DFT results

SiO2(101) (α-cristobalite, 4.9 single silanols/nm²), band of the antisymmetric C-H stretch of CH3 bonded to C (the lower in wavenumber of 2 such; one mode per cell) at the reacting site after the step O-MoCl4* + BEt3 → O-MoEtCl3* + BEt2Cl (earlier: MoCl5 binds at O-H and loses Cl as HCl), 1.6 nm² cell by rev-vdW-DF2 (remark: the product may have lower forms) -> average length of the stretching bonds 1.105 Å